{"compound": "Cu5TeS4", "space_group": "P1", "method": "r2SCAN", "formation energy [eV/atom]": -0.2}
{"compound": "La2VTe5", "space_group": "P4/mmm", "method": "r²SCAN+rVV10", "formation energy [eV/atom]": -1.3}
{"compound": "AuSn5Ge", "space_group": "R-3m", "method": "r2SCAN", "formation energy [eV/atom]": 0.0}
{"compound": "Sr2C3", "space_group": "Pnnm", "method": "r2SCAN", "formation energy [eV/atom]": -0.2}
{"compound": "HgGeMoBr6", "space_group": "P-1", "method": "r²SCAN+rVV10", "formation energy [eV/atom]": -0.6}
{"compound": "YVO3", "space_group": "P63mc", "method": "r²SCAN+U", "formation energy [eV/atom]": -3.2}
{"compound": "SrInRuO5", "space_group": "P212121", "method": "r2SCAN", "formation energy [eV/atom]": -1.9}
{"compound": "chalcopyrite LiGaTe2", "space_group": "I-42d", "method": "r²SCAN+rVV10", "formation energy [eV/atom]": -0.7}
{"compound": "Ti2P4TeSe11", "space_group": "P1", "method": "r²SCANh", "formation energy [eV/atom]": -0.5}
{"compound": "Fe3GaO4F4", "space_group": "Pm", "method": "r²SCAN+U", "formation energy [eV/atom]": -2.2}
{"compound": "Ta2Fe3Co", "space_group": "R-3m", "method": "r2SCAN", "formation energy [eV/atom]": -0.1}
{"compound": "MnOs", "space_group": "Pm-3m", "method": "r2SCAN", "formation energy [eV/atom]": -0.1}
{"compound": "NaAlGe3O8", "space_group": "R-3m", "method": "HSE06", "formation energy [eV/atom]": -1.9}
{"compound": "InBS3", "space_group": "Cc", "method": "r²SCAN+rVV10", "formation energy [eV/atom]": -0.6}
{"compound": "Li4InO2", "space_group": "P-3m1", "method": "r2SCAN", "formation energy [eV/atom]": -1.5}
{"compound": "Y2ScH6", "space_group": "I4/mmm", "method": "r2SCAN", "formation energy [eV/atom]": -0.8}
{"compound": "Ni3V2O6", "space_group": "C2/m", "method": "r2SCAN", "formation energy [eV/atom]": -1.8}
{"compound": "BaCo2NbN3", "space_group": "P21/m", "method": "r2SCAN", "formation energy [eV/atom]": -0.7}
{"compound": "Cu4ZnO3", "space_group": "P2/m", "method": "r2SCAN", "formation energy [eV/atom]": -0.7}
{"compound": "La2PdGe2", "space_group": "I41/amd", "method": "PBEsol", "formation energy [eV/atom]": -0.9}
{"compound": "SrCaGe2O6", "space_group": "Pmn21", "method": "r²SCANh", "formation energy [eV/atom]": -2.4}
{"compound": "rhombohedral K2Sn2O3", "method": "r2SCAN", "formation energy [eV/atom]": -1.6}
{"compound": "K3P", "space_group": "P63/mmc", "method": "r²SCAN+rVV10", "formation energy [eV/atom]": -0.4}
{"compound": "Sr3PtN2S2", "space_group": "Pm", "method": "r2SCAN", "formation energy [eV/atom]": -1.5}
{"compound": "BaFe2TiO6", "space_group": "R3m", "method": "r²SCAN+U", "formation energy [eV/atom]": -2.5}
{"compound": "SrCoO2F", "space_group": "Pna21", "method": "r²SCAN+U", "formation energy [eV/atom]": -2.4}
{"compound": "Nb2HgZn2Al2Si2", "space_group": "Cmcm", "method": "r2SCAN", "formation energy [eV/atom]": -0.3}
{"compound": "γ-P3N5", "space_group": "Imm2", "expt.": "P3N5 (phase not stated): formation enthalpy -70.4 kcal/mol, or -0.382 eV/atom (from red P)", "method": "r2SCAN", "formation energy [eV/atom]": -0.3}
{"compound": "TaF", "space_group": "Pm-3m", "method": "r2SCAN", "formation energy [eV/atom]": -0.9}
{"compound": "MgZnBeS3", "space_group": "Cc", "method": "r²SCAN+rVV10", "formation energy [eV/atom]": -1.2}
{"compound": "ZrTi2Nb", "space_group": "P6/mmm", "method": "r2SCAN", "formation energy [eV/atom]": 0.1}
{"compound": "TiGeO2", "space_group": "Pmmn", "method": "r²SCAN+U", "formation energy [eV/atom]": -2.2}